Within BEEF-vdW, YMn₂Ge₂(1 0 0) [I4/mmm, tetragonal] (7.8 Å film) is found to have an electronic DOS in a window of about ±0.2 eV centered on the Fermi energy of 0.606 states/eV per atom, a degree of spin polarisation around E_F of -10.30 % and a largest on-site spin moment of 2.926 Bohr magnetons. La₂GaTe [R3̄m, rhombohedral] was studied in SCAN+rVV10, where its electronic DOS in a window of about ±0.2 eV centered on the Fermi energy equals 0.591 states/eV per atom and its average Fermi velocity equals 3.823 10⁵ m/s.